DFT results

Compound, Space group, System, Theory, Remark, Result
hexagonal Ge, "P6_3/mmc, no. 194", "Hf-on-Ge substitutional defect at the (0001)-plane I3 (T2) SF, 0 charge state, referenced to the corresponding site in the bulk", r²SCAN (VASP), not checked against measurements, "site energy (1.2 Å from the fault's middle, in hexagonal stacking) 0.103 eV; site energy (2.1 Å from the fault's middle, in cubic stacking) 0.148 eV; site energy (4.5 Å from the fault's middle, in cubic stacking) 0.146 eV; site energy (5.3 Å from the fault's middle, in hexagonal stacking) 0.088 eV; site energy (11.1 Å from the fault's middle, in hexagonal stacking) -0.001 eV"
GaAs, F-43m, "Si on As's site at the antiphase boundary on (110), after sliding sideways from the ideal structure, charge -1, relative to its site in the bulk", HSE06 on r²SCAN geometries (VASP), not checked against measurements, "site energy (1.1 Å from the fault's middle, beside 1 As and 3 Ga) -0.421 eV; site energy (3.0 Å from the fault's middle, beside 4 Ga) 0.046 eV"
hexagonal CSi, "P6_3mc, no. 186", "interstitial Na at the (5,3) triple Shockley stacking fault on the (0001) plane, 4H, Zhdanov symbol read toward the Si-face, q = +1, referenced to its lowest-energy site in bulk on the low-energy side of the polar stacking fault", HSE06 on r²SCAN geometries (VASP), not checked against measurements; uncertain by about 0.01 eV from the potential step across the fault, "site energy (2.2 Å from the fault's middle towards the anion face, beside 4 C) 1.513 eV; site energy (2.5 Å from the fault's middle towards the cation face, beside 3 C and 3 Si) 0.193 eV"